Calculated properties

## AlCsTe2 (space group Immm), at p = 8 GPa
DFT-HSE06 results
lattice constant a: 6.081 Å
lattice constant b: 7.410 Å
lattice constant c: 10.96 Å
density: 5.583 g/cm³
mean distance to the nearest neighbour: 2.768 Å

## GaAlSe3 (space group Pmm2)
DFT-r2SCAN results
computed band gap: 1.39 eV

## O2IF (space group Cc)
DD-RSH-CAM results
computed smallest direct gap: 5.915 eV

## Al3InP3Sb (space group Pmm2), [001] axis strained uniaxially by -1%
DFT-r2SCAN results
remark: doubtful
hole mass (harmonic mean over directions): 0.289 m_e

## MoSe2 (space group C2/m), +2.25% biaxial strain in the (100) plane
DFT-HSE06 results
computed band gap: 0.00 eV
measured: MoSe2 (P63/mmc): band gap = 1.1 eV (n-type)

## Li3AuCa (space group I4mm)
LAK results
remark: doubtful: it includes the strain energy of another functional's geometry
formation energy: -0.33 eV/atom

## Sn4PtNiFe2Ta4 (space group I-4)
DFT-PBEsol results
lowest optical phonon at the zone centre (negative if imaginary): 90.84 cm⁻¹

## C18H18Cl2N2O2 (space group P-1)
B3PW91 results
computed band gap: 4.33 eV